Simulation summary

Formula; Case; Functional; Result
reactant complex of the gas-phase abstraction Ru(Me-amd)2(CO)2 + CH3 → Ru(CH3NC(CH2)NCH3)(Me-amd)(CO)2 + CH4; "doublet; Me-amd: N,N'-dimethylacetamidinate"; ωB97X-D3(BJ); "scissile C–H bond distance 1.10 Å; C-H MBO (bond broken on reaction) 0.94; C-H bond distance (bond that forms during the reaction) 3.22 Å; C–H Mayer BO (bond made in the reaction) 0.00"
gas-phase abstraction Rh(CH3NC(CH3)NCH3)(CO)2 + CH3 → Rh(CH3NC(CH2)NCH3)(CO)2 + CH4; Me-amd: N,N'-dimethylacetamidinate; ωB97X-D3(BJ); "bond length r(C–H) (reactant 1, reacting bond) 1.10 Å; BO_Mayer(C–H) of the reacting bond in reactant 1 0.94; Hirshfeld atomic charge on rhodium in reactant 1 0.22 e; net atomic charge on the first reactant's reaction-site C from Hirshfeld population analysis -0.10 e"
oxidative addition Ir(CH2CHCH2)(CO)2(g) + CH4(g) → IrH(CH2CHCH2)(CH3)(CO)2(g); -; ωB97X-D3(BJ); "C···H distance for the cleaved bond in the product 2.47 Å; residual C···H Mayer bond order in the product after cleavage of that bond 0.07; length of the newly formed Ir–C bond in the product 2.14 Å; Mayer bond order between the newly bonded Ir and C atoms in the product 0.82; length of the newly formed Ir–H bond in the product 1.60 Å; Mayer bond order between the newly bonded Ir and H atoms in the product 0.81"